Simulation summary

compound; case; method; length of the new Si-Si bond in the product [Å]; length of the new Si-Cl bond in the product [Å]
Cl-terminated Si(001)-(2×1) under +1.5% in-plane strain; reaction SiCl2(g) + Cl* → SiCl3* (insertion in a surface bond) at a surface Si atom, 2.44 nm² slab cell; r2SCAN+rVV10; 2.35; 2.05